formula & case & theory & remark & E$_{F}$ − E$_{C}$ (rigid-band approximation, undoped host at the same electron concentration) [eV] & N(E$_{F}$) of the undoped host with rigid bands filled to the same electron concentration [per eV per cm³] \\
\hline
Br-doped ZnTe (F-43m, 6.25% of Te sites substituted, 1.1×10²¹ cm⁻³) & periodic array of neutral dopants, at the undoped r2SCAN+rVV10 lattice, no spin-orbit coupling & HSE06 on r²SCAN geometries & not checked against measurements & 0.731 & 7.1e+21 \\